BaMg2IrIn (P4/mmm, no. 123) | r²SCAN | interband ε2 (0.5 eV): 7.2 | interband ε2 (0.75 eV): 7.4 | interband ε2 (1 eV): 6.5 | interband ε2 (1.25 eV): 7.1 | interband ε2 (1.5 eV): 6.8 | interband ε2 (2 eV): 11
InAl2CrS6 (C2/c, no. 15) | r²SCAN | electrons per atom (filled shells, S 3p): 4.7 | band centre from the valence band top (filled shells, S 3p): -2.66 eV
ZrFeSi2 (Pnma, no. 62) | r²SCAN | colour CIELAB (L*): 79 | colour CIELAB (a*): 1 | colour CIELAB (b*): 4 | colour CIELAB (C*): 4
NaLiTlBr3 (P21/m, no. 11) | r2SCAN+rVV10 | energy of formation: -1.46 eV per atom
potassium diselenide (P-62m, no. 189) | r2SCAN+rVV10 | elastic constant (C11): 33.3 GPa | elastic constant (C12): 17.1 GPa | elastic constant (C13): 11.4 GPa | elastic constant (C33): 28.1 GPa | elastic constant (C44): 11.6 GPa
MgPd2Au8 (Immm, no. 71) | r²SCAN | reflectance (450 nm): 51 % | reflectance (550 nm): 55 % | reflectance (633 nm): 58 % | reflectance (650 nm): 59 %
ScMgPd2 (P4/mmm, no. 123) | r²SCAN | interband ε2 (0.5 eV): 56 | interband ε2 (0.75 eV): 21 | interband ε2 (1 eV): 13 | interband ε2 (1.25 eV): 11 | interband ε2 (1.5 eV): 10 | interband ε2 (2 eV): 10
C14H14Cl2N2O4Zn (C2/c, no. 15) | r2SCAN+rVV10 | hole mass (along b): 1.2 m_e | hole mass (at 21° from [101]): 35 m_e